Relaxed structures from a DFT study of interstitial Na at the Si core of the 30° Shockley partial in SiC (F-43m)

They can include metastable forms and reference structures, such as a clean host or a free molecule. Learned potentials proposed many of the starting structures, and made any amorphous part.

The defect in the perfect supercell (C288NaSi288), relaxed in r2SCAN:
577
Lattice="16.0065 -15.0911 0 16.0065 15.0911 0 0 0 12.3218" pbc="T T T"
C 15.998 -13.208 0.001
Si 17.771 -12.583 0.003
C 12.445 -10.689 0
C 17.757 -10.694 0.007
Si 14.221 -10.061 0.001
Si 19.515 -10.061 0.026
C 8.892 -8.174 0
C 14.225 -8.175 0
C 19.551 -8.176 0.003
Si 10.67 -7.547 0
Si 16.001 -7.546 0.001
Si 21.325 -7.533 0.011
C 10.672 -5.661 0
C 16.006 -5.66 0
C 21.339 -5.647 0.004
Si 7.115 -5.033 0
Si 12.45 -5.034 0
Si 17.782 -5.029 0
Si 23.104 -4.985 0.027
C 7.115 -3.146 0
C 12.452 -3.148 -0.001
C 17.785 -3.143 0
C 23.115 -3.116 0.008
C 28.458 -3.139 0.001
Si 3.557 -2.52 0
Si 8.894 -2.521 0
Si 14.23 -2.518 0
Si 19.561 -2.51 0.001
Si 24.9 -2.499 0.005
C 3.554 -0.633 0
C 8.895 -0.633 0
C 14.231 -0.631 0
C 19.564 -0.625 0.001
C 24.898 -0.619 0.002
C 30.232 -0.628 0.001
Si 5.332 -0.011 0
Si 10.676 -0.013 0.001
Si 16.009 -0.001 0
Si 21.34 0.008 0.002
Si 26.678 0.006 0.001
C 5.327 1.879 -0.001
C 10.678 1.877 0.006
C 16.01 1.886 0
C 21.342 1.891 0.001
C 26.675 1.89 0.001
Si 7.11 2.494 0.006
Si 12.459 2.509 0.003
Si 17.789 2.516 0
Si 23.12 2.52 0.001
Si 28.453 2.517 0.001
C 7.098 4.378 0.026
C 12.461 4.398 0.006
C 17.789 4.402 0
C 23.121 4.404 0
Si 14.242 5.03 0.002
Si 19.567 5.032 0
Si 24.898 5.032 0
C 8.909 6.94 0.026
C 14.233 6.917 0.001
C 19.566 6.918 0
Si 16.013 7.546 0.001
Si 21.344 7.546 0
Si 10.689 7.556 0.007
C 10.675 9.443 0
C 16.009 9.432 0.001
C 21.343 9.432 0
Si 12.458 10.068 0.001
Si 17.788 10.06 0.001
C 17.785 11.945 0
Si 14.23 12.578 0.001
Si 16.003 15.088 0.001
Si 9.002 4.955 0.179
Si 15.11 -12.577 1.542
C 15.106 -10.691 1.543
C 20.441 -10.691 1.542
Si 11.557 -10.06 1.541
Si 16.877 -10.061 1.547
C 11.559 -8.175 1.54
C 16.889 -8.175 1.542
C 22.229 -8.173 1.541
Si 8.004 -7.546 1.54
Si 13.336 -7.547 1.54
Si 18.663 -7.542 1.546
C 8.004 -5.66 1.54
C 13.339 -5.662 1.539
C 18.672 -5.657 1.541
C 24.007 -5.647 1.543
Si 9.783 -5.034 1.54
Si 15.116 -5.031 1.54
Si 20.446 -5.021 1.546
Si 25.79 -5.021 1.543
C 4.447 -3.145 1.54
C 9.784 -3.147 1.54
C 15.118 -3.146 1.54
C 20.45 -3.137 1.543
C 25.788 -3.138 1.542
Si 6.226 -2.519 1.541
Si 11.563 -2.523 1.54
Si 16.895 -2.515 1.54
Si 22.225 -2.498 1.548
Si 27.568 -2.511 1.541
C 0.887 -0.63 1.54
C 6.225 -0.631 1.54
C 11.565 -0.637 1.541
C 16.897 -0.629 1.54
C 22.228 -0.618 1.544
C 27.565 -0.626 1.541
Si 2.665 -0.003 1.541
Si 8.006 -0.012 1.542
Si 13.344 -0.006 1.541
Si 18.674 0.003 1.541
Si 24.008 0.008 1.542
Si 29.343 0.001 1.541
C 2.663 1.884 1.54
C 8.01 1.878 1.546
C 13.346 1.882 1.541
C 18.676 1.888 1.54
C 24.008 1.891 1.541
C 29.341 1.886 1.541
Si 4.438 2.51 1.542
Si 15.125 2.513 1.541
Si 20.454 2.519 1.541
Si 25.787 2.518 1.541
C 15.127 4.401 1.542
C 20.455 4.404 1.54
C 25.786 4.403 1.541
Si 16.904 5.031 1.541
Si 22.233 5.033 1.54
C 11.571 6.914 1.546
C 16.9 6.917 1.541
C 22.232 6.918 1.54
Si 13.351 7.548 1.544
Si 18.678 7.547 1.541
C 13.341 9.433 1.541
C 18.676 9.432 1.541
Si 15.121 10.062 1.541
Si 20.454 10.06 1.54
C 15.118 11.947 1.541
Si 16.896 12.575 1.541
Si 24.006 -7.533 1.555
Si 9.799 2.469 1.562
C 9.845 4.357 1.634
Si 6.212 5.029 1.555
Si 11.61 5.03 1.562
C 16.003 -13.205 3.081
Si 17.779 -12.577 3.081
C 12.444 -10.69 3.081
C 17.778 -10.69 3.082
Si 14.22 -10.061 3.082
Si 19.553 -10.059 3.085
C 8.892 -8.174 3.08
C 14.224 -8.175 3.081
C 19.559 -8.173 3.081
Si 10.67 -7.547 3.08
Si 16 -7.545 3.082
Si 21.336 -7.542 3.082
C 10.672 -5.661 3.08
C 16.005 -5.659 3.08
C 21.339 -5.656 3.082
Si 7.115 -5.032 3.081
Si 12.45 -5.035 3.08
Si 17.781 -5.028 3.081
Si 23.116 -5.021 3.086
C 7.115 -3.146 3.08
C 12.452 -3.15 3.079
C 17.784 -3.143 3.081
C 23.117 -3.137 3.083
C 28.456 -3.144 3.081
Si 3.558 -2.516 3.081
Si 8.895 -2.523 3.081
Si 14.23 -2.519 3.08
Si 19.56 -2.51 3.083
Si 24.897 -2.51 3.083
C 3.557 -0.629 3.08
C 8.897 -0.636 3.082
C 14.232 -0.633 3.08
C 19.562 -0.625 3.082
C 24.897 -0.625 3.082
C 30.233 -0.629 3.081
Si -0.002 -0.001 3.081
Si 5.335 -0.003 3.08
Si 10.68 -0.02 3.086
Si 16.01 -0.002 3.08
Si 21.339 0.008 3.083
Si 26.676 0.003 3.081
C 5.336 1.886 3.08
C 10.687 1.865 3.092
C 16.012 1.885 3.08
C 21.341 1.892 3.082
C 26.675 1.888 3.081
Si 7.116 2.509 3.084
Si 12.465 2.505 3.085
Si 17.79 2.517 3.081
Si 23.119 2.52 3.081
Si 28.452 2.515 3.081
C 7.117 4.4 3.086
C 12.476 4.395 3.093
C 17.792 4.403 3.08
C 23.12 4.404 3.081
Si 8.894 5.029 3.116
Si 14.25 5.029 3.086
Si 19.569 5.033 3.081
Si 24.898 5.032 3.081
C 8.896 6.914 3.086
C 14.236 6.916 3.083
C 19.567 6.919 3.081
Si 10.677 7.547 3.085
Si 16.015 7.547 3.082
Si 21.344 7.546 3.081
C 10.671 9.432 3.081
C 16.009 9.433 3.081
C 21.344 9.432 3.081
Si 12.452 10.062 3.081
Si 17.788 10.061 3.081
C 17.786 11.948 3.081
Si 14.229 12.577 3.081
Si 15.112 -12.576 4.62
C 15.111 -10.69 4.62
C 20.45 -10.69 4.62
Si 11.555 -10.061 4.621
Si 16.887 -10.06 4.62
C 11.558 -8.175 4.62
C 16.891 -8.174 4.62
C 22.229 -8.173 4.621
Si 8.004 -7.546 4.621
Si 13.335 -7.547 4.62
Si 18.667 -7.543 4.62
Si 24.006 -7.541 4.622
C 8.004 -5.66 4.621
C 13.338 -5.661 4.62
C 18.671 -5.657 4.621
C 24.009 -5.656 4.621
Si 9.783 -5.035 4.62
Si 15.115 -5.031 4.621
Si 20.448 -5.025 4.621
Si 25.788 -5.027 4.621
C 4.448 -3.144 4.621
C 9.785 -3.149 4.62
C 15.118 -3.145 4.621
C 20.45 -3.14 4.621
C 25.787 -3.142 4.621
Si 6.226 -2.518 4.62
Si 11.565 -2.527 4.621
Si 16.895 -2.514 4.621
Si 22.227 -2.507 4.621
Si 27.567 -2.513 4.621
C 0.889 -0.629 4.621
C 6.226 -0.63 4.62
C 11.569 -0.644 4.621
C 16.897 -0.629 4.621
C 22.229 -0.623 4.621
C 27.565 -0.628 4.621
Si 2.666 -0.001 4.62
Si 8.006 -0.008 4.621
Si 13.346 -0.009 4.621
Si 18.674 0.003 4.621
Si 24.008 0.005 4.621
Si 29.343 0 4.621
C 2.666 1.886 4.62
C 8.008 1.882 4.621
C 13.351 1.878 4.621
C 18.676 1.889 4.621
C 24.008 1.889 4.621
C 29.342 1.886 4.621
Si 4.444 2.514 4.621
Si 9.789 2.5 4.621
Si 15.129 2.512 4.621
Si 20.453 2.521 4.621
Si 25.786 2.517 4.621
C 9.796 4.392 4.621
C 15.135 4.399 4.621
C 20.455 4.405 4.621
C 25.785 4.402 4.621
Si 6.219 5.032 4.62
Si 11.577 5.029 4.622
Si 16.909 5.032 4.621
Si 22.232 5.033 4.621
C 11.567 6.914 4.622
C 16.902 6.918 4.621
C 22.232 6.918 4.621
Si 13.347 7.546 4.621
Si 18.68 7.547 4.621
C 13.34 9.432 4.621
C 18.677 9.433 4.621
Si 15.12 10.062 4.621
Si 20.455 10.061 4.621
C 15.118 11.947 4.621
Si 16.896 12.576 4.621
C 10.687 1.865 6.15
Si 8.894 5.03 6.126
C 16.003 -13.205 6.16
Si 17.78 -12.577 6.159
C 12.444 -10.69 6.16
C 17.777 -10.69 6.159
Si 14.22 -10.061 6.159
Si 19.553 -10.06 6.156
C 8.892 -8.174 6.161
C 14.224 -8.175 6.16
C 19.559 -8.173 6.16
Si 10.67 -7.547 6.161
Si 16 -7.545 6.159
Si 21.337 -7.541 6.16
C 10.672 -5.662 6.161
C 16.005 -5.659 6.161
C 21.339 -5.656 6.16
Si 7.115 -5.032 6.161
Si 12.45 -5.035 6.161
Si 17.781 -5.028 6.16
Si 23.115 -5.021 6.157
C 12.453 -3.15 6.162
C 7.115 -3.146 6.16
C 17.784 -3.143 6.161
C 23.117 -3.137 6.16
C 28.456 -3.144 6.161
Si 3.558 -2.516 6.16
Si 8.895 -2.523 6.16
Si 14.23 -2.519 6.161
Si 19.56 -2.51 6.16
Si 24.898 -2.509 6.16
C 3.557 -0.629 6.161
C 8.897 -0.636 6.159
C 14.232 -0.633 6.162
C 19.562 -0.625 6.161
C 24.897 -0.625 6.161
C 30.233 -0.629 6.161
Si -0.002 -0.001 6.16
Si 5.336 -0.003 6.16
Si 10.68 -0.02 6.156
Si 16.01 -0.002 6.162
Si 21.339 0.008 6.16
Si 26.676 0.002 6.161
C 5.336 1.886 6.161
C 16.012 1.885 6.162
C 21.341 1.892 6.161
C 26.675 1.888 6.161
Si 7.115 2.509 6.157
Si 12.465 2.505 6.158
Si 17.79 2.517 6.162
Si 23.119 2.519 6.161
Si 28.452 2.516 6.16
C 7.117 4.4 6.156
C 12.476 4.394 6.15
C 17.792 4.403 6.162
C 23.12 4.404 6.161
Si 14.25 5.029 6.157
Si 19.568 5.033 6.162
Si 24.898 5.032 6.161
C 8.896 6.914 6.156
C 14.236 6.916 6.16
C 19.567 6.918 6.162
Si 10.677 7.546 6.158
Si 16.015 7.547 6.161
Si 21.345 7.547 6.161
C 10.671 9.432 6.162
C 16.009 9.433 6.161
C 21.344 9.432 6.161
Si 12.452 10.062 6.161
Si 17.788 10.061 6.161
C 17.786 11.948 6.161
Si 14.229 12.576 6.161
C 9.845 4.358 7.608
Si 15.11 -12.577 7.699
C 15.106 -10.691 7.698
C 20.441 -10.691 7.699
Si 11.557 -10.06 7.7
Si 16.877 -10.061 7.693
C 11.559 -8.175 7.701
C 16.889 -8.175 7.699
C 22.229 -8.173 7.7
Si 8.004 -7.546 7.701
Si 13.336 -7.547 7.701
Si 18.663 -7.542 7.696
Si 24.006 -7.533 7.687
C 8.004 -5.66 7.701
C 13.339 -5.662 7.702
C 18.672 -5.657 7.7
C 24.007 -5.647 7.7
Si 9.783 -5.034 7.701
Si 15.116 -5.031 7.701
Si 20.446 -5.021 7.696
Si 25.79 -5.021 7.7
C 4.447 -3.145 7.701
C 9.784 -3.147 7.701
C 15.118 -3.146 7.702
C 20.45 -3.137 7.699
C 25.788 -3.138 7.701
Si 6.226 -2.519 7.701
Si 11.563 -2.523 7.701
Si 16.895 -2.515 7.702
Si 22.225 -2.498 7.694
Si 27.568 -2.511 7.701
C 0.887 -0.63 7.701
C 6.225 -0.631 7.7
C 11.565 -0.637 7.7
C 16.897 -0.629 7.702
C 22.228 -0.618 7.699
C 27.565 -0.627 7.701
Si 2.665 -0.003 7.7
Si 8.006 -0.012 7.698
Si 13.344 -0.006 7.701
Si 18.674 0.003 7.702
Si 24.008 0.008 7.7
Si 29.343 0.001 7.701
C 2.663 1.884 7.7
C 8.01 1.878 7.696
C 13.346 1.882 7.701
C 18.676 1.888 7.702
C 24.008 1.891 7.701
C 29.341 1.886 7.7
Si 4.438 2.51 7.698
Si 9.799 2.469 7.681
Si 15.125 2.513 7.702
Si 20.454 2.519 7.702
Si 25.786 2.518 7.701
C 15.127 4.401 7.701
C 20.455 4.404 7.702
C 25.786 4.403 7.701
Si 6.212 5.029 7.687
Si 11.61 5.03 7.68
Si 16.904 5.031 7.702
Si 22.233 5.033 7.702
C 11.57 6.914 7.696
C 16.9 6.917 7.702
C 22.232 6.918 7.701
Si 13.351 7.548 7.7
Si 18.678 7.547 7.702
C 13.341 9.433 7.701
C 18.676 9.432 7.701
Si 15.121 10.062 7.701
Si 20.454 10.06 7.701
C 15.118 11.947 7.701
Si 16.896 12.575 7.701
Si 9 4.953 9.064
C 15.998 -13.208 9.24
Si 17.771 -12.583 9.237
C 12.445 -10.689 9.241
C 17.758 -10.694 9.234
Si 14.221 -10.061 9.24
Si 19.516 -10.06 9.215
C 8.892 -8.174 9.241
C 14.225 -8.175 9.241
C 19.551 -8.176 9.238
Si 10.67 -7.546 9.241
Si 16.001 -7.545 9.24
Si 21.325 -7.534 9.231
C 10.672 -5.661 9.241
C 16.006 -5.66 9.241
C 21.339 -5.647 9.238
Si 7.115 -5.032 9.241
Si 12.45 -5.034 9.241
Si 17.782 -5.029 9.241
Si 23.104 -4.985 9.216
C 7.115 -3.146 9.241
C 12.452 -3.148 9.242
C 17.785 -3.143 9.242
C 23.115 -3.116 9.235
C 28.458 -3.139 9.242
Si 3.557 -2.52 9.241
Si 8.894 -2.521 9.241
Si 14.23 -2.518 9.242
Si 19.561 -2.51 9.241
Si 24.9 -2.499 9.238
C 3.554 -0.633 9.241
C 8.895 -0.633 9.241
C 14.231 -0.631 9.242
C 19.563 -0.625 9.242
C 24.898 -0.619 9.241
C 30.232 -0.628 9.241
Si 5.332 -0.011 9.24
Si 10.676 -0.013 9.24
Si 16.009 -0.001 9.242
Si 21.34 0.008 9.241
Si 26.678 0.006 9.241
C 5.327 1.879 9.242
C 10.678 1.877 9.236
C 16.01 1.886 9.242
C 21.342 1.892 9.242
C 26.675 1.89 9.241
Si 7.11 2.494 9.235
Si 12.459 2.509 9.239
Si 17.788 2.516 9.242
Si 23.12 2.52 9.242
Si 28.453 2.517 9.241
C 7.098 4.378 9.215
C 12.461 4.399 9.236
C 17.789 4.402 9.242
C 23.12 4.404 9.242
Si 14.242 5.03 9.241
Si 19.567 5.032 9.242
Si 24.898 5.032 9.241
C 8.909 6.939 9.216
C 14.233 6.916 9.242
C 19.566 6.918 9.242
Si 16.013 7.546 9.242
Si 21.344 7.546 9.242
Si 10.689 7.557 9.236
C 10.675 9.443 9.243
C 16.009 9.432 9.242
C 21.343 9.432 9.241
Si 12.458 10.067 9.241
Si 17.787 10.06 9.241
C 17.785 11.946 9.241
Si 14.23 12.578 9.241
Si 16.003 15.088 9.241
Si 15.111 -12.577 10.781
C 15.108 -10.691 10.781
C 20.332 -10.732 10.781
Si 11.557 -10.06 10.782
Si 16.879 -10.061 10.781
C 11.559 -8.175 10.781
C 16.89 -8.175 10.781
C 22.198 -8.15 10.782
Si 8.004 -7.545 10.782
Si 13.336 -7.547 10.781
Si 18.664 -7.544 10.781
Si 24.009 -7.318 10.783
C 8.004 -5.66 10.781
C 13.339 -5.661 10.781
C 18.674 -5.659 10.782
C 24.009 -5.531 10.782
Si 9.783 -5.033 10.781
Si 15.116 -5.031 10.781
Si 20.448 -5.021 10.782
Si 25.819 -4.986 10.782
C 4.447 -3.146 10.781
C 9.783 -3.147 10.781
C 15.118 -3.145 10.782
C 20.451 -3.137 10.782
C 25.796 -3.117 10.782
Si 6.225 -2.52 10.781
Si 11.562 -2.521 10.782
Si 16.896 -2.514 10.782
Si 22.225 -2.498 10.782
Si 27.575 -2.5 10.782
C 0.882 -0.635 10.781
C 6.225 -0.633 10.781
C 11.564 -0.633 10.782
C 16.897 -0.629 10.782
C 22.23 -0.618 10.782
C 27.568 -0.62 10.782
Si 2.657 -0.014 10.781
Si 8.004 -0.008 10.782
Si 13.342 -0.004 10.782
Si 18.675 0.003 10.782
Si 24.009 0.009 10.782
Si 29.346 0.004 10.782
C 2.645 1.869 10.781
C 8.004 1.882 10.781
C 13.342 1.885 10.782
C 18.676 1.888 10.782
C 24.009 1.892 10.782
C 29.342 1.888 10.782
Si 4.415 2.471 10.781
Si 9.792 2.494 10.781
Si 15.123 2.514 10.782
Si 20.454 2.519 10.782
Si 25.787 2.519 10.782
C 9.814 4.379 10.782
C 15.123 4.401 10.782
C 20.454 4.404 10.782
C 25.787 4.404 10.782
Si 6.009 4.955 10.78
Si 11.584 5.028 10.783
Si 16.902 5.031 10.782
Si 22.232 5.033 10.782
Na 7.999 5.662 10.782
C 11.565 6.917 10.782
C 16.899 6.917 10.782
C 22.232 6.918 10.782
Si 13.346 7.547 10.782
Si 18.678 7.546 10.782
C 13.341 9.433 10.782
C 18.676 9.432 10.782
Si 15.121 10.061 10.782
Si 20.454 10.059 10.782
C 15.117 11.946 10.782
Si 16.894 12.572 10.782
